- rhombohedral As₃Ga₃InSb (space group R3m): r²SCAN a-axis length 4.157 Å, unit cell dimension c 41.20 Å
- sulphotsumoite (Bi₃STe₂), vanadium atom occupying a bismuth lattice site (next to 3 S), 1 in 18: r²SCAN+rVV10 a-axis length 4.285 Å, unit cell dimension c 23.78 Å, mean distance between the dopant and its 3 nearest neighbours 2.407 Å, atomic volume change ΔΩ/Ω0 -1.789 %
- Sr3Pt7Zn2 (space group C2/m): r²SCAN a-axis length 9.643 Å, b lattice parameter 5.568 Å, unit cell dimension c 9.107 Å
- cubic InNSm₃ (space group Pm3̄m), Tl_In, 1 in 8: PBEsol a-axis length 4.913 Å, mean distance between the dopant and its 12 nearest neighbours 3.476 Å, atomic volume change ΔΩ/Ω0 0.022 %